Computed values

Within r²SCAN, MgLaBaAsO6 (space group P42/mmc) is found to have an average volume per atom of 12.0 A^3/atom.